Calculated properties

1. InGa2TeSe2 in P3m1, +2.4% equibiaxial strain in (0001): TASK calculated band gap 0.60 eV
2. Fe2Al3Ga in C2, +1% biaxial strain in the (001) plane: r²SCAN calculated band gap 0.39 eV
3. La6Al3Ga2Ge in C2: HSE calculated band gap 0.00 eV
4. In6PSb5 in Pmm2: r²SCAN calculated band gap 0.00 eV
5. half-Heusler HfPtGe in F-43m, at 10 GPa: LDA calculated band gap 1.28 eV
6. Co2PdSi2 in P4/mbm: r²SCAN calculated band gap 0.00 eV
7. ordered Ca2Ta0.5Nb0.5N3 in C2: r2SCAN+rVV10 calculated band gap 1.48 eV
8. SrIrRhB2 in I-4m2: GGA-PBEsol calculated band gap 0.00 eV
9. BaNi3 in R-3m, -2% [0001] uniaxial strain: r2SCAN+rVV10 calculated band gap 0.00 eV
10. ordered AlP0.5Sb0.5 in R3m: HSE calculated band gap 1.00 eV
11. VGaF6 in R-3: LDA (remark: doubtful: it relaxed to a cell whose proportions differ from the given one's by over 8%) calculated band gap 0.00 eV
12. KTlS2 in P-6m2, lattice fixed to that of RbTlS2: HSE calculated band gap 2.07 eV